Crystal	Symmetry	System	Theory	Remark	Result
AlN(10-10), with one NH2 on each top Al and one H on each top N	-	band of the rock of NH2 bonded to Al and Mo (one mode per cell) at the reacting site after the step N-H* + MoO2Cl2 → N-MoO2Cl* + HCl, 0.9 nm² cell	PBEsol	not checked against measurements; the product may have lower forms; less sure, as it couples to atoms that were held	infrared intensity (per cell, field normal to the surface) 1.1 km/mol
one hydrogen atom introduced into the amorphous Cu<sub>60</sub>Zr<sub>40</sub> structure	-	in one cell, at the highest saddle of the easiest endless path, with nearby atoms Cu 1.67, Zr 2.07, Zr 2.14, Zr 2.33 Å away	r²SCAN	a learned potential made the glass	Bader charge of H -0.61 e; rough partial volume of H 2.1 Å³; largest displacement of a host atom (one of Zr) 0.22 Å
baddeleyite (ZrO<sub>2</sub>)	-	Cl replacing O adjacent to Ta replacing Zr, charge -1, spin 1/2, on the O site with 3 Zr at a mean 2.09 Å, about C1 symmetry, nucleus: Cl with 1 Ta at 2.39 Å, 2 Zr at 2.45 to 2.60 Å and 3 O at 2.62 to 2.73 Å, part of the defect, 2.39 Å from the atom with the most spin	DD-PBE0 on HSE06 geometries	this charge is never the stable one; the sign means little, as η is near 1	quadrupole coupling eQVzz/h of ³⁵Cl 12.2 MHz
(111) CdF<sub>2</sub>	-	reaction Cd* + 2 F* + Ga(NMe2)3(g) → Cd vacancy + CdF(NMe2)(g) + GaF(NMe2)2(g) at a top Cd atom (originally bonded to 7 F), 1.50 nm² surface cell	rev-vdW-DF2//r²SCAN+rVV10	r2SCAN+rVV10 missed its lab check on which materials etch	overall reaction energy per atom removed 3.60 eV
elementary step CH<sub>3</sub>CH<sub>2</sub>OH* → CH<sub>2</sub>CH<sub>2</sub>OH* + H* on the Rh(111) surface precovered by 2.5 Me-amd nm⁻²	-	1.57 nm² cell, Me-amd: N,N'-dimethylacetamidinate	RPBE//rev-vdW-DF2	not checked against measurements	reaction energy (each species adsorbed separately) 0.77 eV
α-cristobalite SiO2(101) with 4.9 single silanols per nm²	-	reaction Sn-O-H* + InMe3 → Sn-O-InMe2* + CH4 (next cycle's ligand exchange; following O-H* + SnCl4 → O-SnCl3* + HCl and then O-SnCl3* + H2O → O-SnCl2(OH)* + HCl and then O-SnCl2(OH)* + H2O → O-SnCl(OH)2* + HCl and then O-SnCl(OH)2* + H2O → O-Sn(OH)3* + HCl; the grafted Sn is bonded to one O and one OH of the surface), 1.63 nm² cell	rev-vdW-DF2//r²SCAN+rVV10	not checked against measurements; other bonds change too; the starting surface has a lower form	reaction energy (from the separated reactants to the separated products) -1.70 eV; reaction energy (from the separated reactants to the adsorbed products, before desorption) -1.79 eV; desorption energy of the gaseous product 0.09 eV
Hf1 O2	Pca2<sub>1</sub>	N replacing O, O site, CN = 3 (Hf), d<sub>avg</sub> = 2.10 Å, M = 1 μB (q = +2), 0 μB (q = +1), metastable at q = +2	DD-r²SCAN + one-dimensional multiphonon theory with HSE06 coupling	from an extrapolated curve; other routes probably dominate; such values missed their lab check badly, and real capture can be far faster	direct multiphonon capture cross-section at 300 K (hole capture at charge +1) 3.6e-19 cm²
the gas-phase protolysis TiH2Cl2 + H2 → TiH3Cl + HCl	-	-	ωB97X-D3(BJ)	-	Ti-H distance (new bond in the first product) 1.68 Å; Ti-H Mayer bond order (new bond in the first product) 0.97; Hirshfeld charge on the Ti in the first product 0.52 e; H-Cl distance (new bond in the second product) 1.28 Å; H-Cl Mayer bond order (new bond in the second product) 0.99
HCOOH on the dmpd-covered Ru(0001) surface (1.3 dmpd nm⁻²)	-	1.59 nm² cell, dmpd: 2,4-dimethylpentadienyl	rev-vdW-DF2	-	net Bader charge on the adsorbate -0.11 e; work function change on adsorption -0.09 eV; highest harmonic wavenumber of the adsorbate 2972 cm-1
HfH(NH<sub>2</sub>)Cl(ads) on HfN(100) with Hf/N termination	-	-	rev-vdW-DF2	this method missed its lab check	formation energy (against Hf(s), HCl(g), NH3(g) and H2(g)) -4.11 eV
perovskite SrHfO<sub>3</sub> with 1 Zn_Hf and 2 Ta_Hf substitutions in 8 formula units	-	lowest-energy configuration located, stress-free, space-group symmetry P-1, a<sub>pc</sub> ≤ b<sub>pc</sub> ≤ c<sub>pc</sub>, clamped single domain at 0 K	r²SCAN+rVV10 with PBEsol's Born charges and ε∞	this method missed its lab check	lowest principal static permittivity 28.5; middle principal static permittivity 30.9; highest principal static permittivity 37.4
gaseous N,N'-dimethylacetamidine (HMe-amd)	-	C atom (bonded to 3 H and N; the higher in binding energy of 2 such), free molecule	CCSD(T) with a fixed core hole on r²SCAN+rVV10 geometries	-	core-level C 1s binding-energy shift (relative to C bonded to 4 H in gaseous CH4) 0.60 eV
a shorted capacitor of polar (Pca21) HfO2 (001) between Si-ended MoSi2(001) electrodes	-	8 cation planes thick, tetragonal MoSi2 strained to fit the film, abrupt single-domain model, polarization counted from cubic fluorite, polarized from bottom to top, with one O moved from the film's outermost layer into the electrode at the bottom interface, one per 52 Å², neutral cell	PBEsol on r²SCAN+rVV10 geometries	the same calculation in r2SCAN+rVV10 missed its lab check	energy to move that O into the electrode 3.54 eV
In dangling bond (backed by two As and two O) with added F near the interface of Al2O3 on In-terminated InAs(001)	-	1.0 Å into the InAs from interface 1, its upper cation-terminated (001) face against Al<sub>2</sub>O<sub>3</sub>	HSE06	one site in one model; shallow levels aren't counted; a lower structure may be missing; the passivant also bonds to other atoms	stable charge across the gap of InAs 0.00 e
amorphous In-Zn oxide (In:Zn = 2:1)	-	Zn atom (bonded to 4 O; 3.67 Å from the defect) at interstitial H (charge +1; as a hydroxyl; nearest metals Zn at 2.3 Å, In at 2.6 Å, In at 2.7 Å, In at 2.7 Å and In at 2.8 Å)	LAK on r²SCAN geometries	such values missed their lab check; a learned potential made the glass; the structure isn't a minimum in HSE06	quadrupole coupling C_Q of ⁶⁷Zn -24.3 MHz
polar o-phase (Pca21) Hf<sub>0.5</sub>Zr<sub>0.5</sub>O<sub>2</sub> (111) layer between two grounded Rh (111) contacts	-	6 cation planes thick, ordered alloy, fcc Rh strained to fit the film, abrupt single-domain model, polarization counted from cubic fluorite, polarized from bottom to top, with one O vacancy just under cation plane 3 from the bottom (by its place in the cubic fluorite), on a site that is threefold in the bulk, one per 45 Å², neutral cell	r²SCAN+rVV10	not checked against measurements; includes a local reversal of the film's polarization; the defect may be spread over several sites; includes a change in the film far from the defect; includes a slide or shear of the stack; includes the electrode's rearranging	vacancy formation energy (relative to O2 at 0 K, uncorrected) 4.78 eV
beta-Ga2O3	C2/m	C on O's site next to Ti on Ga's site, charge 0, spin 1/2, on the Ga site with 6 O at a mean 2.00 Å and the O site with 3 Ga at a mean 1.87 Å, about Cs symmetry, nucleus: Ti with 1 C at 1.91 Å and 5 O at 1.92 to 2.15 Å, part of the defect, 1.91 Å from the atom with the most spin	HSE06	this charge is never the stable one	net spin on the atom (in its Voronoi cell) 0.125 electrons; net s spin on the atom (in its PAW sphere) 0.001 electrons; net p spin on the atom (in its PAW sphere) 0.006 electrons; net d spin on the atom (in its PAW sphere) 0.110 electrons
C1 Ti1	Fm-3m	Hf diffusion via vacancies, on the Ti sublattice, in a pair with one Ti vacancy	r²SCAN	not checked against measurements	solute-vacancy binding energy (positive if they attract) 0.11 eV
reaction Al(C2H5)(Cp)* → Al(Cp)* + C2H5* on Al/Ir-terminated IrAl(110)	-	-	harmonic transition-state theory on optB88-vdW//rev-vdW-DF2	the same calculation in rev-vdW-DF2 missed its lab check on barriers; an adsorbate's ring lies on the surface, and has nearly left its metal; the barrier may be far too high, as the top wasn't joined to the reactant; no saddle, as the path falls straight to the products	log10 of the forward rate constant in s⁻¹ (200 °C) 1.8; log10 of the forward rate constant in s⁻¹ (300 °C) 3.9; log10 of the forward rate constant in s⁻¹ (400 °C) 5.4
TaC/Al<sub>0.75</sub>Y<sub>0.25</sub>N/TaC stack in short circuit ((0001)-oriented wurtzite film, Ta-terminated (111) electrodes)	-	single-domain ordered alloy film of 8 cation planes, less abundant cation in zigzag chains, atomically sharp contacts to rock-salt TaC strained to the film, first plane at the interface P points away from	r²SCAN+rVV10	not checked against measurements; the electrode is strained by up to 6.2%	mean cation Bader charge in cation plane 1 2.26 e; mean cation Bader charge in cation plane 2 2.28 e; mean cation Bader charge in cation plane 3 2.28 e; mean cation Bader charge in cation plane 4 2.28 e; mean cation Bader charge in cation plane 5 2.28 e; mean cation Bader charge in cation plane 6 2.28 e
tetragonal SrTiO<sub>3</sub>	-	Au replacing Ti, net magnetization 0 μB (q = -1), 1 μB (q = -2)	DD-r²SCAN	one charge is never the lowest (negative U); depends on the cell's size; may include a distortion of the host itself; from an extrapolated curve; such barriers missed their lab check, and real ones can be far lower	classical capture barrier from the configuration-coordinate curves (hole capture at charge -2) 0.48 eV
Cl_1 on clean ZrN(100)	-	-	r²SCAN+rVV10	the program warned about an electronic state	distance to the nearest Zr atom (at its lowest site) 2.49 Å; height above the clean surface's outermost atom (at its lowest site) 2.56 Å; Bader charge (at its lowest site) -0.76 e; magnitude of its Hirshfeld spin moment (at its lowest site) 0.00 μB
gaseous Ru(CO)4(py)	-	name: tetracarbonyl(pyridine)ruthenium	ωB97M-V//ωB97X-D3(BJ)	-	C 2p share of the extra electron's orbital in the fragmented anion 43 %; O 2p share of the extra electron's orbital in the fragmented anion 19 %; Ru 4d share of the extra electron's orbital in the fragmented anion 19 %; C 2s share of the extra electron's orbital in the fragmented anion 9 %; share of the extra electron's orbital in the fragmented anion that lies outside the free atoms' occupied shells 8 %; root-mean-square radius of the extra electron's orbital in the fragmented anion 2.1 Å
Si<sub>2</sub>H<sub>6</sub>* + Cl* → SiH<sub>3</sub>SiH<sub>2</sub>* + HCl* step on Si-terminated MoSi<sub>2</sub>(112) (tetragonal phase) at 4.8 nm⁻² Cl precoverage	-	surface cell area 1.24 nm²	RPBE//rev-vdW-DF2	not checked against measurements; the surface itself rearranges; the layer rearranges into a higher form than its reference, and a lower one may exist	reaction energy (each species adsorbed separately) 0.69 eV